{"formula": "interstitial O near the interface of amorphous Al2O3 on amorphous InGaZn4O7", "case": "6.7 Å into the amorphous InGaZn4O7 from interface 1, bonded to 2 O at charge +2, bonded to 1 Ga + 1 In + 2 Zn at charge -2", "xc": "HSE06", "remark": "one site in one model; this method missed its lab check", "effective correlation energy U (charge +1) [eV]": -0.07, "effective correlation energy U (charge 0) [eV]": 1.25, "effective correlation energy U (charge -1) [eV]": -1.10}
{"formula": "Ga vacancy near the interface of SiO2 on the polar faces of GaN", "case": "0.6 Å into GaN from interface 1, Ga-face GaN (0001) / SiO2, mixed 3 N, 1 O coordination", "xc": "r2SCAN", "remark": "one site in one model; includes a wider rearrangement of the stack; the carrier is trapped on other atoms nearby; not converged with the cell's size; the same calculation in HSE06 missed its lab check", "effective correlation energy U (charge +2) [eV]": -0.58}
{"formula": "interstitial O near the interface of SiO2 on the polar faces of 4H-SiC", "case": "5.0 Å into the amorphous SiO2 from interface 2, the C face, (000-1), of 4H-SiC against SiO2, bonded to 2 Si at charge 0, bonded to 2 Si at charge -2", "xc": "r2SCAN", "remark": "one site in one model; includes a wider rearrangement of the stack; the defect moves or rebonds away from this site; not converged with the cell's size; its depth differs with its charge; the same calculation in HSE06 missed its lab check", "effective correlation energy U (charge -1) [eV]": 0.45}
{"formula": "a-In-Ga-O (In:Ga = 1:2) containing an O_i defect", "case": "site hosting a peroxide anion at net defect charge 0, cation–O distances 1.95 Å (Ga) and 2.18 Å (In) for one atom, 2.14 and 2.15 Å (both In) for the other", "xc": "r2SCAN", "remark": "a learned potential made the glass; not checked against measurements, and a related check on crystals missed; a single hole may be bound too weakly; one site in one model; includes a lasting rearrangement of the glass", "effective correlation energy U [eV]": -1.06}
{"formula": "a-InGaZnO4:O_i", "case": "at a site where it rests at charge 0 as a peroxide ion, with O bonded to Ga at 1.94 Å, Ga at 2.32 Å, and O bonded to Ga at 1.89 Å, Zn at 2.27 Å, Zn at 2.36 Å", "xc": "r2SCAN", "remark": "a learned potential made the glass; not checked against measurements, and a related check on crystals missed; a single hole may be bound too weakly; one site in one model", "effective correlation energy U [eV]": -0.61}
{"formula": "interstitial O near the a-Al2O3/a-In3GaZn2O8 interface", "case": "on the a-Al2O3 side, 1.5 Å from interface 2, bonds: 2 O at charge +2, 2 Al and 1 Ga at charge -2", "xc": "HISS", "remark": "one site in one model; not converged with the cell's size; its depth differs with its charge; the same calculation in HSE06 missed its lab check", "effective correlation energy U (charge +1) [eV]": 0.56}
{"formula": "interstitial O near the a-ZrO2/a-Al2O3 interface", "case": "host a-ZrO2, depth from interface 2: 3.2 Å, bonded neighbors: 2 O at q = +2, 3 Zr at q = -2", "xc": "TASK", "remark": "one site in one model; its depth differs with its charge; the same calculation in HSE06 missed its lab check", "effective correlation energy U (charge +1) [eV]": -0.63}
{"formula": "interstitial O in a non-crystalline In-Ga-Zn mixed oxide (In:Ga:Zn = 2:1:2 by moles of metal)", "case": "site hosting a peroxide anion at net defect charge 0, cation–O distances 1.95 Å (Zn) and 2.14 Å (In) for one atom, 2.17 and 2.34 Å (both In) for the other", "xc": "r2SCAN", "remark": "a learned potential made the glass; not checked against measurements, and a related check on crystals missed; a single hole may be bound too weakly; one site in one model", "effective correlation energy U [eV]": -0.39}
{"formula": "interstitial O near the a-Al2O3/a-InGaZnO4 interface", "case": "0.5 Å into amorphous InGaZnO4 from interface 2, bonded to 1 O + 1 Zn at charge +2 and to 1 Al + 2 In + 1 Zn at charge -2", "xc": "HISS", "remark": "one site in one model; includes a wider rearrangement of the stack; not converged with the cell's size; its depth differs with its charge; the same calculation in HSE06 missed its lab check", "effective correlation energy U (charge -1) [eV]": -1.11}
{"formula": "interstitial H close to the a-SiO2/(-201)-oriented β-Ga2O3 interface", "case": "5.2 Å into the β-Ga2O3 from interface 1, bonded to 1 O at charge +1, bonded to 1 Ga at charge -1", "xc": "HISS", "remark": "one site in one model; the H stays a proton, with its electrons on the stack's own atoms; its depth differs with its charge; the same calculation in HSE06 missed its lab check", "effective correlation energy U (charge 0) [eV]": -2.26}
{"formula": "vacant O site near the interface of SiO2 on both polar faces of Al0.25Ga0.75N", "case": "1.4 Å from the N-face Al0.25Ga0.75N (000-1) interface (interface 2) into the amorphous SiO2, bonded to 2 Si", "xc": "r2SCAN", "remark": "one site in one model; not converged with the cell's size; the same calculation in HSE06 missed its lab check", "effective correlation energy U (charge +1) [eV]": -1.08}
{"formula": "interstitial H near the interface of HfSiO4 on Si(001)", "case": "0.6 Å into the Si from interface 1, the upper (001) face of Si against HfSiO4, bonded to 1 O at charge +1, bonded to 2 Hf at charge -1", "xc": "TASK", "remark": "one site in one model; its depth differs with its charge; the same calculation in HSE06 missed its lab check", "effective correlation energy U (charge 0) [eV]": -1.48}